Computed values

DFT-r2SCAN gives Zn on Si's site next to interstitial F in diamond cubic Si [Fd-3m] (charge 0, Cs symmetry, local vibrational mode: the only one, mainly a stretch of Si-F) an isotope shift of the harmonic wavenumber (³⁰Si in place of ²⁸Si at a Si 1.64 Å from the defect's F) of -9.1 cm-1.

r2SCAN+rVV10 with HSE06 band edges predicts that W on Cd's site in wurtzite CdS [P63mc] (remark: spin-orbit coupling matters here, and is left out; less sure for a partly filled d or f shell; a charge may not be stable; an unsure finite-size correction) has a transition level above valence band (+3/+2) of 0.21 eV and a transition level below conduction band (+3/+2) of 2.02 eV.

r2SCAN on r2SCAN+rVV10 geometries gives the reaction B-C + H2O → B-OH + H-C of one molecule with one B-C bond in SiBCN glass (H atomic fraction 8%, model stoichiometry Si₂₈B₂₄N₅₄C₈H₁₀) (at one 1.55 Å bond picked as typical, with the attacked B bonded to 2 N and 1 C, and the leaving C to 2 B and 2 Si at angles of 99°, 111° and 118° to the bond) (remark: the same calculation in r2SCAN+rVV10 missed its lab check on reaction energies; the glass is a bond-switching model; this glass's gap and easiest reactions may be those of defects) a reaction energy (from the free gas and the empty glass, negative if favourable) of 0.01 eV.

ωB97M-V//ωB97X-D3(BJ) gives Cl atom elimination from GeCl₃I upon gas-phase electron capture to leave the GeCl₂I⁻ anion (remark: not checked against measurements) a thermochemical threshold energy at 0 K of -0.19 eV.

transition-state theory on optB88-vdW//r2SCAN+rVV10 predicts that the reaction SiH2(NEt2)2 → SiH2(NEt2)* + NEt2* (SiH2(NEt2)2 = bis(diethylamino)silane) at a full inhibitor layer of (dimethylamino)trimethylsilane (bound by SiMe3(NMe2) → SiC5H14N* + ½ H2; 2.0 per nm²) on bare tungsten(110) (1.48 nm² cell, gas at 10 Pa) (remark: not checked against measurements; from a constrained structure, not a true saddle; other bonds change too; the inhibitors move aside, over an unknown barrier; the top may be a constrained point on the way into the layer; with estimated vibrations) has a log10 of the net rate per site in s⁻¹, ignoring competing reactions (150 °C) of -4.4, a log10 of the net rate per site in s⁻¹, ignoring competing reactions (250 °C) of -4.5 and a log10 of the net rate per site in s⁻¹, ignoring competing reactions (350 °C) of -6.1.

HISS predicts that an N DB with two Si back bonds near the Si₂N₂O/(001) Si interface (0.9 Å into the amorphous Si2N2O from interface 1, total charge 0, reaction: N-H → bare N + H in a nearby bond) (remark: one path at one site in one model; the atom ends bonded to another, not bare; the bonds that change differ from those named; not checked against measurements) has an energy of the final state relative to the neutral passivated site alone of 0.89 eV.

PBEsol ΔSCF on r2SCAN+rVV10 geometries predicts that an S atom (bonded to 3 O and C) of intact adsorbed MeSO3H on dried amorphous SiO2, with strained, exposed Si and 1.4 free OH per nm² (coverage 0.69 per nm²) (remark: not checked against measurements; one small patch, and a learned potential made the glass; the surface is metastable, as it has a lower form; at best metastable, as a reacted form is lower) has a core-level S 2p3/2 binding-energy shift (relative to S bonded to 3 O and C in gaseous MeSO3H) of 0.80 eV.

DFT-r2SCAN gives a N self-interstitial (Nᵢ) in beta-silicon nitride (charge +2, Cs symmetry, local vibrational mode: the only one, mainly a stretch of N-N) a harmonic wavenumber of 1958 cm-1, a harmonic wavenumber (¹⁵N in place of ¹⁴N at the defect's N) of 1922 cm-1 and a harmonic wavenumber (¹⁵N in place of ¹⁴N at an N 1.17 Å from the defect's N) of 1929 cm-1.

LAK on r2SCAN geometries predicts that a Ga atom (bonded to 4 O; 3.67 Å from the defect) (the lower in coupling of 2 such) at an O vacancy holding one H (charge +1; as H on metal; the missing O was bonded to 2 In, 1 Ga and 1 Zn; nearest metals Ga at 2.0 Å, In at 2.0 Å, In at 2.5 Å, Zn at 2.8 Å and Zn at 3.5 Å) in amorphous InGaZnO4 of low density (4.75 g/cm³) (remark: such values missed their lab check; a learned potential made the glass) has a quadrupole coupling C_Q of ⁷¹Ga of -20.2 MHz.

r2SCAN-D4/SMD//B3LYP-D4 gives H₃PO₄-induced Si–O bond scission in Si(CH₃)₃–OH (low-k OSG cluster model) in water (3 further explicit waters, etchant at 1 mol/L, direct path with no adduct) (remark: this method missed its lab check; a structure keeps a stray imaginary mode) a Gibbs energy of the transition state relative to the separated reactants (Si-O forms and Si-O breaks, 25 °C) of 94.0 kJ/mol.

DFT-r2SCAN predicts that the Cl_O defect in a-In-Zn-O (In/Zn = 1/2) (at an O site originally bonded to Zn at 2.02 Å, In at 2.09 Å, In at 2.13 Å, Zn at 2.22 Å, Fermi level at the conduction band minimum, against ½Cl2 and ½O2) (remark: a learned potential made the glass; not checked against measurements; one site in one model; may include the glass's own relaxation) has a formation energy (charge +1) of 1.30 eV.

r2SCAN+rVV10 predicts that trimethyl(pyrrolidino)silane adsorbed on 4H-SiC(0001), with one OH on each top Si atom (coverage 1.02 per nm², intact) (remark: an idealized termination) has a deformation energy of the surface of 0.21 eV, a deformation energy of the adsorbate of 0.10 eV, an interaction energy of the deformed adsorbate and surface of -0.98 eV and a nonlocal dispersion term of the adsorption energy of -0.53 eV.